DFT results

(100) D023 ZrAl$_3$ surface, 6.0 Å film | PBEsol | N(E) within ~0.2 eV of E$_F$: 0.707 states/eV per atom